First-principles data

1. the reaction HCN* → CH* + N* on Si-terminated NbSi2(10-12) precovered with 3.9 Cl per nm², 1.53 nm² cell: rev-vdW-DF2 (remark: the barrier may be far too high, as the path may not begin at the reactant's lowest pose) r(C···N) of the scissile bond in the transition structure 1.79 angstrom, modulus of the imaginary harmonic frequency of the transition structure on a rigid slab 503 cm⁻¹, q_Bader(ads) at the TS -2.48 e, ZPE difference between transition state and initial state -0.09 eV